First-principles data

SevenNet-l3i5 (machine-learned potential) predicts that gold nickel telluride (AuNiTe₂) (space group R3̄m) has an elastic constant C11 of 76.10 GPa, an elastic constant C12 of 110.3 GPa, an elastic constant C13 of 77.22 GPa, an elastic constant C33 of 119.1 GPa and an elastic constant C44 of -138.6 GPa.
GGA-PBEsol predicts that ordered In₀.₅Ga₀.₂₅Al₀.₂₅P₀.₇₅Sb₀.₂₅ (space group Cm) (under biaxial strain of +1% in the (001) plane) has an energy relative to the unstrained cell of 1.428 meV/atom and a mean in-plane stress, positive in tension of 0.916 GPa.
r²SCAN gives calcium scandium zirconium oxide (CaSc₂ZrO₆) (space group R3) (remark: doubtful) a hole mass (harmonic mean over directions) of 2.370 m_e.
GGA-PBEsol gives Ti4GaIn (space group P-6m2) an elastic constant C33 of 233.3 GPa, an elastic constant C44 of 59.16 GPa, a Poisson's ratio (Hill average) of 0.289, a longitudinal speed of sound in a polycrystal of 5.711 km/s, a transverse speed of sound in a polycrystal of 3.112 km/s and an elastic Debye temperature of 403.8 K.
r²SCAN predicts that intermetallic HfAg₂In (space group P2/m) (remark: doubtful) has a formation energy of -0.02 eV per atom.
rVV10 predicts that ordered Hf₀.₂₅Ti₀.₂₅Zr₀.₅S₁.₅Se₀.₅ (space group Cm) has a volume of 23.0 Å³ per atom.
LDA gives Ca4Cd (space group I4/m) an elastic constant C33 of 39.43 GPa, an elastic constant C44 of 18.07 GPa, a Poisson's ratio (Hill average) of 0.299, a longitudinal speed of sound in a polycrystal of 3.706 km/s, a transverse speed of sound in a polycrystal of 1.983 km/s and an elastic Debye temperature of 203.5 K.
PET-OMat-S (machine-learned potential) predicts that Ge₂SiN₄ (space group Fd3̄m) (under biaxial strain of +2% in the (111) plane) has a mean lattice thermal conductivity at 300 K of 27.89 W/(m K), a lattice thermal conductivity across the c axis at 300 K of 26.86 W/(m K), a lattice thermal conductivity along the c axis at 300 K of 29.94 W/(m K) and a mean lattice thermal conductivity at 300 K with a single isotope of each element of 29.30 W/(m K).